First-principles data

- BeCl2 (space group P-3m1), -0.8% uniaxial strain along [1-100]: DFT (LDA) calculated direct band gap 6.528 eV
- YTe3, sheet: DFT (LDA) DOS within ~0.2 eV of E<sub>F</sub> 0.247 states/eV per atom